First-principles data

| Compound | System | Functional | Remark | Gallium-71 quadrupolar coupling C_Q [MHz] | Asymmetry parameter η of the electric field gradient tensor |
|---|---|---|---|---|---|
| a-InGaZnO4 obtained at a quenching rate of 270 K ps⁻¹ | Ga atom (bonded to 4 O; 3.26 Å from the defect) at an O vacancy holding one H (charge -1; as H on metal; the missing O was bonded to 1 In, 1 Ga and 1 Zn; nearest metals Zn at 1.5 Å, Ga at 2.0 Å, In at 2.8 Å, In at 3.2 Å and Ga at 3.3 Å) | r²SCAN | such values missed their lab check; a learned potential made the glass; it may ionize in a larger cell; metals trap two of the electrons, and in HSE06 such forms are almost never as stable as charge +1; the sign means little, as η is near 1 | 9.4 | 0.93 |